First-principles data

formula; space group; case; functional; remark; result
beta-silicon nitride; P6₃/m; Hᵢ center, total magnetization (μB): 1 for q = 0, 0 for q = -1, metastable minimum for q = 0; r²SCAN; "one charge is never the lowest (negative U); such energies were too low in their lab check"; "vertical PL energy, conduction band electron captured by the defect at q = 0 1.92 eV; vertical absorption energy for exciting a valence band electron to the defect at charge 0 3.07 eV"
reactant-side complex (gas-phase protolysis, InF₃ + N₂H₄ → In(NH₂NH)F₂ + HF); -; in the singlet electronic state; PW6B95-D3(BJ)//ωB97X-D3(BJ); not checked against measurements; relative enthalpy at 298 K (vs. separated reactants) -140.0 kJ mol⁻¹
the gas-phase dissociative ionization e⁻ + WCp(CO)(NO) → W(CO)(NO)⁺ + Cp + 2 e⁻; -; -; PBE0-D3(BJ)//ωB97X-D3(BJ); "not checked against measurements; the double hybrid and the other functionals disagree; a ground state's spin is unsure"; thermochemical threshold at 0 K 12.40 eV
gas-phase reaction Ir(EtCp)(chd) → Ir(cyclo[C(CH2)CHCHCHCH])(chd) + CH3; -; chd: 1,3-cyclohexadiene; r2SCAN-D4//PBE0-D3(BJ); not checked against measurements; enthalpy of reaction at 298 K 296.9 kJ mol⁻¹
hydroxylated monoclinic HfO2(-111), with 2.3 terminal OH and 2.3 bridging OH per nm²; -; "N atom (bonded to 3 H, and to Hf of the surface; donating an H bond to O) of intact adsorbed NH3, coverage 0.76 per nm²"; PBEsol ΔSCF on r2SCAN+rVV10 geometries; not checked against measurements; ΔBE(N 1s) vs. gas-phase NH₃ (reference N bonded to 3 H) -0.53 eV
gas-phase DEA channel Ir(CO)₂ + e⁻ → Ir(CO)⁻ + CO; -; -; PBE0-D3(BJ)//ωB97X-D3(BJ); "not checked against measurements; includes a large, rough spin-orbit shift"; thermochemical threshold at 0 K 1.00 eV
rutile GeO2; P42/mnm; As on Ge's site, with the pure elements as reservoirs; HSE06; "a lower state may be missing; not checked against measurements"; "formation energy with the Fermi level at midgap 1.55 eV; stable charge state q at midgap E_F 1 e; formation energy E_f of the defect with charge +1 for a Fermi level at the top of the valence band -0.36 eV"
Pca2₁ Hf₀.₅Zr₀.₅O₂ with 6.25% B on cation sites, compensated by vacancies on 1.56% of O sites; -; zero stress, single Hf₁₅Zr₁₅B₂O₆₃ SQS, homogeneous polarization switching via Pbcm, O ions crossing the cation planes; LDA; "the same calculation in r2SCAN+rVV10 missed its lab check; real films switch at far lower fields"; "intrinsic coercive field from the maximum slope of the switching path, forward 28.9 MV/cm; backward intrinsic coercive field (maximum-slope estimate from the switching path) 21.9 MV/cm"
clean Cu(111) surface after uptake of 4.6 F atoms/nm²; -; surface area of 0.66 nm² per cell; r2SCAN+rVV10; from a provisional projection; "mean ICOHP per F–Cu bond for F adsorbed in an fcc hollow and coordinated to 3 Cu -1.07 eV; average order of the F–Cu bonds as given by ICOBI for added fluorine occupying an fcc hollow and attached to 3 Cu 0.11"
tetragonal Al₃Ta (tantalum trialuminide); I4/mmm; V_Al center, D0_22 structure; r²SCAN; this method missed its lab check on diffusion in compounds; "basal-plane migration energy 1.19 eV; activation enthalpy of diffusion perpendicular to c, ΔH_f + ΔH_m, at stoichiometry and 300 °C 2.87 eV; basal-plane migration barrier relative to the lowest metastable state on the path 0.67 eV; migration barrier along c 1.37 eV; activation enthalpy for diffusion parallel to c, ΔH_f + ΔH_m, at stoichiometry and 300 °C 3.05 eV"
wurtzite AlN with Be on 4.17% of the cation sites and O on 4.17% of the anion sites; -; stress-free, one quasi-random Al46Be2N46O2 cell; LDA; not checked against measurements; "a 3.082 Å; lattice parameter c 4.921 Å"
ML GaS/ML Ga₂S₃ vdW heterostructure (Ga₂S₃ in the polar α-In₂Se₃ phase); -; 1×1 polar layer strained to the 1×1 GaS lattice, with its polarization and tetrahedrally coordinated side toward the overlayer; r2SCAN+rVV10; not checked against measurements; "interlayer BE 15.75 meV/Å²; spacing of the atomic planes bounding the van der Waals gap 3.190 Å; electrostatic potential step ΔV (upper minus lower vacuum) 1.600 V; transferred electron density Δn from the polar layer to GaS 0.03 ×10¹² cm⁻²"
the aqueous cleavage of the Si-O bond of SiH2(OH)-OSiH3 (a cluster model of hydrogen silsesquioxane) by acid hydrolysis with H3O⁺; -; 3 further explicit waters, etchant at 1 mol/L, associative path; ωB97M-V/SMD//B3LYP-D4; "this method missed its lab check; probably too high, as the hydronium must stay beside the bond"; "ΔG_RC relative to isolated reactants (T = 25 °C) 33.6 kJ mol⁻¹; Gibbs free energy change for forming the intermediate adduct from the separated reactants at 25 °C 79.4 kJ mol⁻¹; ΔG of the product complex vs. separated reactants (25 °C) 54.4 kJ mol⁻¹"
SiFCH₃(ads) → CH₃(ads) + SiF(ads) on Mo₃Si(110) with Si termination; -; -; r2SCAN+rVV10//rev-vdW-DF2; the same calculation in rev-vdW-DF2 missed its lab check; activation energy from the adsorbed reactant 1.05 eV
O vacancy with added 2 F near the interface of orthorhombic Hf0.5Zr0.5O2(100) on amorphous SiO2; -; 0.7 Å beyond interface 1, inside orthorhombic Hf₀.₅Zr₀.₅O₂; r²SCAN; "one site in one model; not checked against measurements"; "passivation energy gain relative to 2 free F atoms (positive = bound), for charge 0 both with and without the added atoms 12.02 eV; binding energy (positive if bound) relative to 2 free F atoms (Fermi level at the VBM of orthorhombic Hf0.5Zr0.5O2) 4.33 eV; binding energy (positive if bound) relative to 2 free F atoms (Fermi level at mid-gap of orthorhombic Hf0.5Zr0.5O2) 8.78 eV; binding energy (positive if bound) relative to 2 free F atoms (Fermi level at the CBM of orthorhombic Hf0.5Zr0.5O2) 12.02 eV"
HF adsorbed on Si-terminated CoSi2(111); -; -; r2SCAN+rVV10//rev-vdW-DF2; the same calculation in rev-vdW-DF2 missed its lab check; surface binding energy of the adsorbate, E_b (negative if bound) -0.23 eV
amorphous SiC:H dielectric whose H atomic fraction is 42% (represented by Si₄₀C₄₄H₆₀); -; reaction Si-Si + HCl → Si-Cl + H-Si of one molecule with one Si-Si bond, one representative bond, r = 2.39 Å, attacked atom Si (neighbors H ×1, C ×2, Si ×1), leaving atom Si (neighbors C ×2, Si ×2, angles to the bond 95°/115°/130°); r2SCAN+rVV10; "not checked against measurements; the glass is a bond-switching model"; energy of the molecular precursor state relative to the gas-phase molecule plus the empty glass 0.38 eV
diamond(111), with one H on each top C atom; -; recoil ejection of CH from the surface, 15.74 eV center-of-mass recoil of CH along the outward normal, with its C atom 1.10 Å below the highest atom and 3 C-C bonds to the substrate, cell area 0.88 nm², T = 0 K, one trajectory; r2SCAN molecular dynamics; -; "backward pull on the CH unit 3.66 fs into the trajectory 11.84 eV/Å; backward pull on the CH unit 8.2 fs into the trajectory 11.65 eV/Å; backward pull on the CH unit 15.63 fs into the trajectory 4.87 eV/Å; backward pull on the CH unit 26.13 fs into the trajectory -0.18 eV/Å; backward pull on the CH unit 38.13 fs into the trajectory -0.22 eV/Å; backward pull on the CH unit 50.13 fs into the trajectory 0.15 eV/Å"
GaAs (gallium(III) arsenide); -; N_As-V_As complex, C1 geometry, q = -1; PBEsol at r2SCAN's lattice; -; mean bond length d_N–Ga from the defect N to its 4 nearest Ga atoms (64-atom host supercell, 1×1×1 k-mesh) 2.072 Å
step Al(CH₃)* + H* ⟶ CH₄* + Al* on the mixed Al/Rh-terminated RhAl(110) slab; -; -; optB88-vdW//rev-vdW-DF2; this method puts whole depositions too far uphill; surface reaction energy ΔE, each adsorbate in its own cell 0.66 eV
vapor-phase elimination of atomic H from ZrH₂F₂ to give ZrHF₂; -; -; ωB97M-V//ωB97X-D3(BJ); not checked against measurements; bond strength (BDE, 0 K) 3.15 eV
amorphous SiO2 with 4.1 OH per nm²; -; "reaction O-H* + InCp → O-In* + CpH (InCp = (cyclopentadienyl)indium) at a full inhibitor layer of (dimethylamino)trimethylsilane (bound by SiMe3(NMe2) + H* → SiC3H9* + C2H7N; 2.8 per nm²), less one molecule per cell,, 1.45 nm² cell, gas at 10 Pa"; transition-state theory on ωB97M-V//r2SCAN+rVV10; "not checked against measurements; one patch of a glass that a learned potential made; the slab has a lower form; with estimated vibrations"; "log₁₀ of the net reaction rate per surface site (s⁻¹) at 150 °C, side reactions ignored -4.3; log₁₀ of the net reaction rate per surface site (s⁻¹) at 250 °C, side reactions ignored -3.4; log₁₀ of the net reaction rate per surface site (s⁻¹) at 350 °C, side reactions ignored -2.7"
clean Mo(110) surface; -; benzoic acid adsorbed, 1.12 nm² slab cell, gas phase at 10 Pa; transition-state theory on optB88-vdW//r2SCAN+rVV10; not checked against measurements; log10(θ) at adsorption-desorption equilibrium for the intact molecule, 250 °C, reactions ignored 0.0
reactant complex of the gas-phase reaction Hf(CH3)2Cp2 + Si(OH)2(OSiH3)2 → Hf(OSi(OH)(OSiH3)2)(CH3)2Cp + CpH; -; "singlet; second reactant: a molecular model of a geminal silanol; surface modeled: silica"; ωB97X-D3(BJ); -; "entropy relative to the separated reactants at 298 K and 1 bar -191.0 J/(mol K); total Hirshfeld charge of the reactant 1 fragment 0.04 e"